First-principles data

r²SCAN predicts that AlSiCN (P3m1) has a Debye velocity v_D of 7.67 km s⁻¹, a longitudinal sound velocity along the fastest direction of 12.04 km s⁻¹, a minimum acoustic velocity v_min over all propagation directions of 6.24 km s⁻¹, a longitudinal acoustic impedance of the polycrystalline aggregate of 37.2 MRayl and a κ_min (Cahill, 300 K) of 1.69 W/(m·K).
r2SCAN+rVV10 predicts that Mo2AsTe4 (P-3m1) has a Debye velocity v_D of 2.05 km s⁻¹, a longitudinal sound velocity along the fastest direction of 4.23 km s⁻¹, a minimum acoustic velocity v_min over all propagation directions of 1.51 km s⁻¹, a longitudinal acoustic impedance of the polycrystalline aggregate of 23.2 MRayl and a κ_min (Cahill, 300 K) of 0.45 W/(m·K).
r²SCAN predicts that chalcopyrite magnesium silicon arsenide has a Debye velocity v_D of 3.31 km s⁻¹, a longitudinal sound velocity along the fastest direction of 5.90 km s⁻¹, a minimum acoustic velocity v_min over all propagation directions of 2.23 km s⁻¹, a longitudinal acoustic impedance of the polycrystalline aggregate of 19.8 MRayl and a κ_min (Cahill, 300 K) of 0.71 W/(m·K).
r²SCAN gives Hf2CoCuSn2 (P-4m2) a Debye velocity v_D of 3.08 km s⁻¹, a longitudinal sound velocity along the fastest direction of 4.92 km s⁻¹, a minimum acoustic velocity v_min over all propagation directions of 2.69 km s⁻¹, a longitudinal acoustic impedance of the polycrystalline aggregate of 49.9 MRayl and a κ_min (Cahill, 300 K) of 0.74 W/(m·K).